Simulation summary

We ran HSE06 on r2SCAN geometries on an In atom (bonded to 5 O; to 6 O without the defect; 2.32 Å from the defect) at an O vacancy (charge 0; the missing O was bonded to 1 In and 2 Ga; nearest metals Ga at 1.4 Å, Ga at 1.5 Å, In at 2.3 Å, In at 3.3 Å and In at 3.7 Å) in amorphous InGaZnO4 cooled from the melt at 270 K/ps (remark: such values missed their lab check, which had only other elements; a learned potential made the glass; includes a lasting rearrangement of the glass; the sign means little, as η is near 1) and found that its ¹¹⁵In NMR quadrupolar coupling parameter C_Q is 134 MHz. We ran unimolecular rate theory on ωB97M(2)//PBE0-D3(BJ) on gaseous cyclo[CH2CHCHCH2CHCHCHCH] (10 Pa in 100 Pa of N2) (remark: the same calculation in ωB97M-V missed its lab check on main-group rates; faster routes may be missing) and found that its common logarithm of the upper bound to the total one-step unimolecular thermal decomposition rate in s⁻¹ at 100 °C is -27.5, its common logarithm of the upper bound to the total one-step unimolecular thermal decomposition rate in s⁻¹ at 200 °C is -18.1, its common logarithm of the upper bound to the total one-step unimolecular thermal decomposition rate in s⁻¹ at 300 °C is -12.0, its common logarithm of the upper bound to the total one-step unimolecular thermal decomposition rate in s⁻¹ at 400 °C is -7.6 and its T at which k_uni,max = 0.01 s⁻¹ (upper bound, all one-step unimolecular decomposition channels) is 600 °C. We ran DFT-r2SCAN on an interstitial O2 molecule in amorphous In-Ga-Zn oxide (In:Ga:Zn = 5:1:6) (at a site beside a void where it rests at charge 0 as a triplet O2 molecule, with O bonded to In at 2.64 Å, and O bonded to Zn at 2.29 Å, Zn at 2.38 Å) (remark: a learned potential made the glass; not checked against measurements, and a related check on crystals missed; one site in one model; includes a lasting rearrangement of the glass) and found that its charge-state transition level (0/2-) under the CBM is 0.42 eV, its charge-state transition level (0/-) under the CBM is 0.40 eV and its charge-state transition level (-/2-) under the CBM is 0.45 eV. We ran r2SCAN+rVV10//rev-vdW-DF2 on H transfer from adsorbed cyclo[CH2CH2CH2CHCHCH] to the Cu(111) surface to form adsorbed chd (chd: 1,3-cyclohexadiene) (remark: not checked against measurements) and found that its reaction energy for separately adsorbed reactants and products is 0.28 eV.